Simulation summary

Y2Pt2Pb (P4/mbm) was studied in r2SCAN, where its crystal density equals 11.45 g cm⁻³, its energy relative to competing phases equals -19 meV atom⁻¹, its cohesive energy Ec equals 5.62 eV atom⁻¹ and its Fermi-level density of states equals 0.45 per eV per atom.
Sr2ZnAlGe2 (P-6m2) was studied in r2SCAN, where its enthalpy of formation equals -0.58 eV atom⁻¹.
arsenolite (As4O6) (Fd-3m) was studied in r²SCAN+D4, where its calculated VBM–CBM gap equals 4.57 eV. Measurements on it find a band gap of 4.0 eV (senarmontite type).
BaMg₂N₂ (P3̄m1, No. 164) was studied in r2SCAN, where its enthalpy of formation equals -0.75 eV atom⁻¹.
YNi4As2 (P42/mnm) was studied in r²SCAN+rVV10, where its largest intraband plasma frequency equals 3.52 eV and its ratio of the largest to the intermediate principal plasma frequency equals 1.5.
MnGeTe₂ (P4/mmm, No. 123) was studied in r²SCAN+rVV10, where its largest atom-resolved magnetic moment equals 4.40 Bohr magnetons, its μ0M equals 0.00 T and its E(lowest non-FM order) − E(FM) equals -76 meV per magnetic atom.
Within r²SCAN+rVV10, AgGaTe₂ (silver gallium telluride) (I4̄2d, No. 122) is found to have a crystal density of 5.96 g cm⁻³, an energy relative to competing phases of -25 meV atom⁻¹ and a cohesive energy Ec of 3.10 eV atom⁻¹. In experiments on it, the density is 6.05 g/cm³ (chalcopyrite, X-ray) and the cohesive energy is 2.81 eV per atom (heat of atomization).
Within PBEsol, Cu₂Zn₁₀H (P3̄m1, No. 164) is found to have an enthalpy of formation of 0.04 eV atom⁻¹.